The (11-1) surface of Cd2Zn2TeSe3 (C2) (ending in CdSe over ZnSe, from the bulk band edges) was studied in r2SCAN+rVV10, where its CBM depth below vacuum equals 4.46 eV.
Within HSE06 hybrid DFT, S vacancy in RuSbS (P21/c) is found to have a (−/2−) CTL above the VBM of 0.79 eV and a (−/2−) CTL below the CBM of 0.75 eV.
The (110) facet of C15 ScIr2 (terminated by Ir over ScIr) was studied in r2SCAN meta-GGA, where its work function equals 4.81 eV.
Within r2SCAN meta-GGA, the (101) facet of ZrCuSi (Pnma) (terminated by Zr2Si over Cu) is found to have a perpendicular relaxation of the outermost zirconium atoms away from the slab's central plane of -0.12 angstrom and a perpendicular relaxation of the outermost silicon atoms away from the slab's central plane of -0.05 angstrom.
Calcium-site holmium (Ho_Ca) in CaSn2F6 (P-1) was studied in r2SCAN+rVV10 with HSE06 band edges (remark: 4f levels left out), where its (+/0) CTL above the VBM equals 3.17 eV and its donor ionization energy (+/0) equals 1.12 eV.
Within r2SCAN meta-GGA, the (011) facet of Ta3Mo5 (Immm) (terminated by a half-occupied layer of Ta over Mo, Mo, Ta, Mo and Ta) is found to have a work function of 4.21 eV.
Within r2SCAN meta-GGA, the (20-1) facet of Ba2Mn2As2O (C2/m) (terminated by As over Mn) is found to have a perpendicular relaxation of the outermost arsenic atoms away from the slab's central plane of -0.14 angstrom.
spinel NiCo2S4 was studied in r2SCAN meta-GGA, where its ΔHf equals -0.54 eV/atom.
The (110) facet of Mg4P6N12Se (I-43m) (terminated by a half-occupied layer of P over 2 N, from the bulk band edges) was studied in HSE06 hybrid DFT, where its ionization potential equals 7.58 eV.
Within HSE06 hybrid DFT, the carbon–phosphorus complex (C_Si–P_Si) in zincblende Si0.5Ge0.5 (ordered mixed crystal) (remark: C_Si–P_Si(+1) can rearrange into a lower defect; C_Si(0) can rearrange into a lower defect; P_Si(+1) can rearrange into a lower defect) is found to have an Eb (C_Si[0] + P_Si[+] ⇌ (C_Si–P_Si)[+], > 0 is attractive) of 0.00 eV.
Within DD-RSH-CAM, O vacancy in SrAl2GeO6 (C2/c) (site 8f at 0.14 0.21 0.7) (remark: further charges may be stable) is found to have a (2+/0) CTL above the VBM of 4.88 eV and a (2+/0) CTL below the CBM of 3.25 eV.
A beryllium interstitial (Be_i) in BeTe (F-43m) was studied in r2SCAN with HSE06 band edges, where its (2+/+) CTL above the VBM equals 1.17 eV, its (2+/+) CTL below the CBM equals 1.52 eV, its (+/0) CTL above the VBM equals 1.79 eV, its donor ionization energy (+/0) equals 0.91 eV, its (0/2−) CTL above the VBM equals 1.95 eV and its (0/2−) CTL below the CBM equals 0.75 eV.
Within r2SCAN meta-GGA, the (10-11) surface of AgCuGa2O4 (P-6m2) (ending in half a plane of Ga over O, from the bulk band edges) is found to have a CBM depth below vacuum of 3.67 eV.
Within HSE06 hybrid DFT, Tl vacancy in Tl2GeSe3 (P-1) (site 2i at 0.25 0.18 0.89) is found to have an acceptor ionization energy (0/−) of 0.02 eV and a (0/−) CTL below the CBM of 1.58 eV.
Within r2SCAN meta-GGA, the (100) facet of AgAsSe (P21) (terminated by Ag over As) is found to have a surface formation energy of 0.18 J m-2.
The (101) surface of Y3ScAl4 (P4/mmm) (ending in Y over Y) was studied in r2SCAN meta-GGA, where its work function equals 3.23 eV.
Within r2SCAN meta-GGA, an isolated Ir solute atom in Ta (Im-3m) (remark: it replaces Ta) is found to have a solution enthalpy referenced to the pure solute element of -2.08 eV, a ΔH_sol at saturation of 0.09 eV, a volume change of -5.9 Å³ per solute atom and a maximum binding energy between the solute and a neighbouring vacancy of 0.34 eV.
Tm on Ca's site in CaSc2TiO6 (R3) (in the growth that favours it most) was studied in r2SCAN with HSE06 band edges (remark: further charges may be stable), where its defect formation energy of the +1 charge state for EF at the valence band edge equals -3.93 eV and its defect formation energy of the 0 charge state for EF at the valence band edge equals 0.18 eV.
Within r2SCAN meta-GGA, the (010) facet of Y3IrGa3 (C2/m) (terminated by Y3IrGa3 over Y3IrGa3) is found to have a perpendicular relaxation of the outermost iridium atoms away from the slab's central plane of -0.08 angstrom.
A hydrogen interstitial defect (H_i) in ordered Sr0.5Ca0.5Se (P4/nmm) was studied in r2SCAN+rVV10 with HSE06 band edges, where its ZPL (e⁻ capture at q = 0) equals 1.80 eV, its E_rel (e⁻ capture at q = 0) equals 0.79 eV, its ⟨ħω⟩ (e⁻ capture, initial q = 0) equals 18 meV, its lower bound to the Huang-Rhys S factor for electron capture at a centre in charge state 0 equals 43.6, its classical electron capture barrier for charge state 0 equals 0.32 eV and its emission peak energy for radiative electron capture in charge state 0 equals 1.01 eV.
Cl on O's site in ScVO4 (Cmcm) (site 8f at 0 0.24 0.04) was studied in r2SCAN with HSE06 band edges (remark: further charges may be stable), where its emission FWHM at room temperature for hole capture in charge state 0 equals 0.71 eV.
The (0001) facet of CaMg5As4 (P-3m1) (terminated by a half-occupied layer of Mg over As, from the bulk band edges) was studied in HSE06 hybrid DFT, where its CBM depth below vacuum equals 2.33 eV.
The zinc–vacancy complex (Zn_Ga–V_Sb) in zincblende GaSb (F-43m) was studied in HSE06 hybrid DFT (remark: the host may rearrange around Zn_Ga–v_Sb(-2); shallow levels aren't counted), where its lower limit of the stable charge-state range equals -2 e.
An oxygen vacancy (V_O) in La3NbO7 (Cmcm) (16h site at (0.12, 0.31, 0.53)) was studied in DD-RSH-CAM (remark: further charges may be stable; The perfect crystal gains by a distortion that a defect or a carrier set off in another calculation, so it is probably unstable at 0 K, and these numbers are for the undistorted form), where its (2+/+) CTL above the VBM equals 4.39 eV and its (2+/+) CTL below the CBM equals 0.98 eV.
Strontium-site lithium (Li_Sr) in SrSnSi3O9 (P-6c2) was studied in HSE06 hybrid DFT (remark: further charges may be stable), where its acceptor ionization energy (0/−) equals 0.76 eV and its (0/−) CTL below the CBM equals 4.97 eV.
VO(PO4) (C2/m) was studied in r2SCAN+rVV10, where its χ (monolayer) equals 6.06 eV, its monolayer thickness excluding van der Waals radii equals 2.15 angstrom, its interlayer spacing in the crystal equals 4.18 angstrom and its closest interlayer contact distance equals 2.56 angstrom.
Within HSE06 hybrid DFT, zirconium-site gallium (Ga_Zr) in ferroelectric orthorhombic ZrO2 (remark: further charges may be stable) is found to have a (+/−) CTL above the VBM of 1.24 eV and a (+/−) CTL below the CBM of 4.26 eV.
Within r2SCAN meta-GGA, the Ta_Ti + Ti_Ta antisite pair in Ti7TaC8 (Fm-3m) (charge: 0) is found to have a ΔE for site exchange of a nearby atom pair of 0.05 eV.
The (001) facet of Sr2YSbO6 (P21/c) (terminated by O over 2 Sr, from the bulk band edges) was studied in r2SCAN meta-GGA, where its CBM depth below vacuum equals -0.16 eV.
Antisite lanthanum on the barium sublattice (La_Ba) in Ba2LaNbO6 (C2/m) was studied in DD-RSH-CAM (remark: further charges may be stable), where its (+/0) CTL above the VBM equals 4.95 eV and its donor ionization energy (+/0) equals 0.79 eV.
A disordered solid solution of Bi0.25Y0.75F3 (Pnma) was studied in r2SCAN meta-GGA, where its cell volume per atom equals 12.3 Å3/atom.
The (112) facet of AgCuZnSnTe4 (I-4) (terminated by AgCuZnSn over 2 Te) was studied in r2SCAN+rVV10, where its work function equals 4.43 eV.